At the LAK + Landauer transport level, the 67° asymmetrical (-1 3 -1)//(-2 0 1) grain boundary in TiSi2 (C54) (with a the shortest axis and c the longest) (remark: the same calculation in r2SCAN missed its lab check on pure metals' clean boundaries; a form of nearly equal energy has another resistance) shows an areal resistance of 2.00 fΩ m², a R̄ (incident from (-1 3 -1) grain) of 54.9 %, a R̄ (incident from (-2 0 1) grain) of 57.9 % and an area-normalized Landauer conductance of 0.2824 ×10¹⁵ S/m². At the ωB97M-V//r2SCAN+rVV10 with a CCSD(T) cluster correction level, the reaction Cl* + H* → HCl(g) (recombinative desorption; both atoms leave one Ge atom) with both atoms from the first of two neighbouring top atoms that aren't dimerised (GeH-Cl and GeH-H) on otherwise H-terminated 1 ML Ge on Si(001)-(2×1) (2.36 nm² surface cell) (remark: r2SCAN+rVV10 missed its lab check on barriers) shows a barrier height of 2.13 eV and an E_a,rev (from adsorbed products) of 0.70 eV. At the transition-state theory on PBEsol level, Rh/Rh(111), single adatom (remark: the same calculation in r2SCAN+rVV10 missed its lab check on barriers; functionals disagree on its spin; only a scale, as the barrier is under 3 kT) shows a k_hop per path along the easiest direction (T = 400 °C) of 1.8e+11 s⁻¹. At the ωB97M-V/SMD//B3LYP-D4 with 12 explicit outer waters and a learned potential's vibrations level, the aqueous conversion of [Cu(C2H3N3)(OH)] (linear, singlet, ligand bound by 1 ring N, protonated at ring N) to [Cu(C2H2N3)(H2O)] (linear, singlet, ligand bound by 1 ring N) (balanced by liquid water; ligand, in any protonation state: 1,2,4-triazole) (remark: not checked against measurements; unsure by about 10 kJ/mol) shows a standard Gibbs free energy change at 25 °C of 3.0 kJ/mol.